## Mg_Ga near the a-HfO2/a-InGa3Zn2O8 interface, 0.5 Å into the amorphous InGa3Zn2O8 from interface 2, at a site bonded to 4 O, Fermi level at the VBM of amorphous InGa3Zn2O8, against hcp Mg and α-Ga
HISS results
remark: one site in one model; a hybrid's energy for a metal is a doubtful reference; not checked against measurements
formation energy for a defect charge of +1: -2.32 eV
formation energy for a defect charge of 0: 0.15 eV
formation energy for a defect charge of -1: 1.58 eV

## CH3CH2OH* → CH2CH2OH* + H* on Ru(0001) precovered with 9.8 O/nm², slab area 1.02 × 10⁻¹⁴ cm² per cell
rev-vdW-DF2 results
length of the breaking C-H bond in the transition state: 1.62 Å
abs(ν_imag) at the TS, rigid slab: 904 cm^-1
net adsorbate charge at the transition state from Bader analysis: 0.02 e
ZPE correction to the forward barrier: -0.14 eV

## TaN(100) (cubic, clean, distorted), surface Ta atom (bonded to 5 N, and to N of the adsorbate; 0.7 Å below the adsorbate-free surface's top heavy atom) beside intact adsorbed trisilylamine, adsorption density 0.65 nm⁻²
r2SCAN ΔSCF on r2SCAN+rVV10 geometries results
remark: its lab check passed, but had no case like this; the thin slab distorts; the surface is metastable, as it has a lower form; the slab is probably too thin, so it may be 0.4 eV off; its calibration, in a metal, may not carry over; at best metastable, as a reacted form is lower; a bond of the surface opens
binding energy of the Ta 4f7/2 photoemission line (zero at the Fermi level, calibrated using one measured line): 23.77 eV

## amorphous ternary oxide containing gallium and zinc in a mole ratio of 1 to 2, O atom (neighbours Ga at 1.87 Å (which has 4 O), Zn at 1.95 Å (4 O), Zn at 2.01 Å (4 O), Zn at 2.05 Å (4 O)), quenched structure 1, no defects, broadening of 1 eV, energy axis shifted so the ZnO peak matches experiment
r2SCAN with a full core hole results
remark: not checked against measurements; a learned potential made the glass
peak absorption cross section at the oxygen K edge (1st peak out of 2): 1.22 Mb
peak absorption cross section at the oxygen K edge (2nd peak out of 2): 0.40 Mb